{"compound": "Ba1 I3 K1", "space_group": "P4/mbm, #127", "method": "rSCAN", "calculated smallest direct gap [eV]": 3.837}
{"compound": "Cd2 Mn1 O4", "space_group": "Fmmm, #69", "method": "r²SCAN", "largest spin moment on one atom [μB]": 2.701}
{"compound": "ZrNbN2", "space_group": "R-3m", "method": "GGA-PBE", "volume [Å³/atom]": 11.4}
{"compound": "Na2TaNbO6", "space_group": "Pmm2", "method": "GGA-PBE", "volume [Å³/atom]": 12.7}
{"compound": "Br2 Ni1", "system": "nanosheet, uniaxially strained in-plane by -2%, normal to a shortest lattice vector", "method": "GGA-PBE", "ionization potential [eV]": 5.75}
{"compound": "Cs2SnBr4Cl2", "space_group": "I4/mmm", "system": "on the lattice of Rb2SnBr4Cl2", "method": "GGA-PBEsol", "remark": "without LO-TO splitting", "highest zone-center phonon [cm-1]": 286}
{"compound": "ordered NaBr0.75Cl0.25", "space_group": "Pm-3m, #221", "system": "at 2 GPa", "method": "HSE", "calculated band gap [eV]": 5.78}
{"compound": "Bi1 Fe2 La1 O6", "space_group": "R3, #146", "system": "biaxial ε_∥ = +1%, (0001) plane", "method": "GGA-PBE", "largest spin moment on one atom [μB]": 3.708, "energy relative to the unstrained cell [meV/atom]": 2.095, "mean in-plane stress, positive in tension [GPa]": 2.893}